Task: estimate the DFT (r2SCAN) result for ordered Sn0.5Ge0.5Se0.125S0.125Te0.75 (P-1) ((001)-plane biaxial strain: +2.4%).
Answer: largest S–ligand distance in the first coordination shell 3.204 Å and strain perpendicular to the (001) plane -1.162 %

Q: What does PET-OMAD-S (machine-learned potential) give for PdAg2Cu3Sn6 (P3m1)?
A: The atomic volume is 19.8 Å³ per atom.

Task: estimate the PET-OMAD-S (machine-learned potential) result for ordered Tl2Cd0.5Hg0.5S2 (P2/m).
Answer: G_VRH 10.77 GPa, E_Hill 27.35 GPa, polycrystalline Poisson's ratio ν (Hill average) 0.269, polycrystalline longitudinal elastic wave velocity vl 2.073 km s⁻¹, polycrystalline transverse sound velocity 1.165 km s⁻¹ and elastic Debye temperature θD 129.7 K

Q: What does DFT (r2SCAN) give for SrCu3InS4 (Ama2)?
A: The formation energy per atom is -0.88 eV per atom.

Task: estimate the DFT (LDA) result for C20H10N4O2 (P-1) (P = 1 GPa).
Answer: calculated direct gap Eg,dir 1.121 eV

Q: What does B3LYP give for ZnLa2MnO6 (R-3)?
A: The magnetization M is 0.30 μ_B/atom.

Task: estimate the HSE12 result for FeSi5 (I4/mcm) (with the lattice vectors of FeGa5).
Answer: calculated bandgap energy 0.00 eV

Q: What does DFT-PBEsol give for ordered Ba0.75Ca0.25Te (P4/mmm)?
A: The lowest zone-center optical phonon frequency (negative if imaginary) is 30.07 1/cm.

Q: What does DFT-PBEsol give for ordered Hf0.75Ti0.25TaSi (Amm2) ((001)-plane biaxial strain: -1%)?
A: The mean density of states in a window of roughly ±0.4 eV centred on EF is 0.534 states/eV per atom, the E_strain is 3.943 meV/atom and the average in-plane stress (σxx + σyy)/2 (tensile > 0) is -3.932 GPa.

Q: What does r2SCAN+rVV10 give for GePb8C3 (P3m1) (+0.5% biaxial strain in the (0001) plane)?
A: The mean density of states in a window of roughly ±0.4 eV centred on EF is 0.403 states/eV per atom, the E_strain is 0.232 meV/atom and the average in-plane stress (σxx + σyy)/2 (tensile > 0) is 0.523 GPa.

Q: What does optPBE-vdW give for BeCd6Se7 (R3)?
A: The atomic volume is 27.9 Å³ per atom.

Q: What does AM05 give for PbHgZnSe3 (P3m1)?
A: The me* is 0.16 mₑ.